Simulation summary

PBE-D4 run on microporous SiO2 (IZA code ATO) at 340 K under a pressure of 8 bar, CF4 diluted to 10% in N2, regeneration pressure 0.02 bar finished: working capacity ΔN = 0.521 mmol/g